Calculated properties

Compound & Space group & Theory & Result \\
\hline
monoclinic GaS₄SrY & P2₁/m & r²SCAN & hole mass (along b) 0.34 m_e; hole mass (at 9° from the normal to the ab plane) 3.4 m_e; hole mass (at 9° from a) 4.6 m_e \\
hexagonal Ge₆Mn₆Tm & P6/mmm & r²SCAN & colour CIELAB (L*) 76; colour CIELAB (a*) 4; colour CIELAB (b*) 4; colour CIELAB (C*) 6 \\
La2NiIn10 & I4/mmm & r²SCAN & interband ε2 (3 eV) 16; interband ε2 (5 eV) 4.9 \\
BiMg2ZrO6 & R3 & r²SCAN & energy above hull 82 meV/atom; cohesive energy 5.41 eV/atom; density 6.15 g/cm³; formation energy with spin-orbit coupling -2.512 eV/atom \\
orthorhombic GeMnO₄ & Cmmm & r²SCAN+U & shear modulus 139 GPa; Young's modulus 352 GPa; Poisson ratio 0.27; density 5.70 g/cm³; hydrostatic bulk modulus 248 GPa; universal anisotropy index 1.9 \\
CH3CoNa3O7P2 & P21/m & r²SCAN+rVV10 & mean Bader basin volume (Na) 8.8 Å³; mean Bader basin volume (Co) 9.5 Å³; mean Bader basin volume (H) 5.3 Å³; mean Bader basin volume (C) 12.4 Å³; mean Bader basin volume (P) 3.4 Å³; mean Bader basin volume (O) 17.1 Å³ \\
PbMgCr2O8 & P-3m1 & r²SCAN shifted to the HSE06 gap & onset of direct absorption at 1 per μm 3.68 eV; computed onset above band gap 0.05 eV; onset of direct absorption at 10 per μm 4.00 eV; direct absorption at 589 nm 0.00 per μm; efficiency of an ideal solar cell 0.5 μm thick by direct absorption 0.6 % \\
orthorhombic CuHfKSSe₂ & Cmcm & r²SCAN+SOC & r2SCAN gap with the coupling 0.75 eV \\